We ran r²SCAN+D3(BJ) on NbTe2 [P63/mmc] and found that its lattice constant a is 3.693 Å, its lattice constant c is 26.94 Å, its density is 7.266 g/cm³, its mean distance to the nearest neighbour is 2.795 Å and its mean spacing of the layers is 6.735 Å. Measurements on NbTe2 (hexagonal) find a density of 7.62 g/cm³.
We ran DFT (r2SCAN) on Pb incorporated on the In sublattice (Pb_In) (9-fold site) in Co-Au-In compound CoAuIn3 [P3m1, No. 156] (1 in 18) and found that its lattice constant a is 4.536 Å, its lattice constant c is 5.537 Å, its mean distance from the doped site to its 9 nearest neighbours is 2.914 Å and its change in volume per atom is 1.000 %.
We ran DFT (PBEsol) on 2H-Si and found that its lattice constant a is 3.830 Å and its lattice constant c is 6.332 Å. Experiment gives Si (P63/mmc) a = 3.8, c = 6.28 Å (δ, hP4, metastable, decompressed from β-Si).
When ZrHf3C2N2 [R3m, No. 160] is calculated with DFT (r2SCAN), the lattice constant a is 3.252 Å and the lattice constant c is 31.94 Å.
When S substituting for O in YAuOSe [Cmme] (1 in 8) is calculated with DFT (r2SCAN), the lattice constant a is 5.699 Å, the lattice constant b is 5.714 Å, the lattice constant c is 9.547 Å, the mean distance from the doped site to its 4 nearest neighbours is 2.530 Å and the change in volume per atom is 3.318 %.
When Mn substituting for Co (site 2 of 2) in NbWIr3Co3 [Amm2] (1 in 12) is calculated with DFT (r2SCAN), the lattice constant a is 4.326 Å, the lattice constant b is 5.430 Å, the lattice constant c is 9.210 Å, the mean distance from the doped site to its 12 nearest neighbours is 2.679 Å and the change in volume per atom is 0.626 %.
We ran DFT (r2SCAN) on Li incorporated on the Zn sublattice (Li_Zn) (site 3 of 3) in Sr-Zn compound Sr5Zn6 [C2/m, No. 12] (1 in 18) and found that its lattice constant a is 4.537 Å, its lattice constant b is 32.04 Å, its lattice constant c is 4.548 Å, its mean distance from the doped site to its 3 nearest neighbours is 2.732 Å and its change in volume per atom is 1.058 %.
We ran rVV10 on V2NbMoS8 [Imm2] and found that its lattice constant a is 3.262 Å, its lattice constant b is 24.25 Å and its lattice constant c is 5.653 Å.